Computed values

Crystal & Case & Method & I-H distance (bond that the reaction breaks) [Å] & I-H Mayer bond order (bond that the reaction breaks) & Ir-I distance (bond that the reaction forms) [Å] & Ir-I Mayer bond order (bond that the reaction forms) & Ir-H distance (bond that the reaction forms) [Å] & Ir-H Mayer bond order (bond that the reaction forms) \\
\hline
the reactant complex of the gas-phase oxidative addition IrCl3 + HI → IrHCl3I & triplet & ωB97X-D3(BJ) & 1.62 & 0.95 & 2.60 & 0.60 & 3.26 & 0.00 \\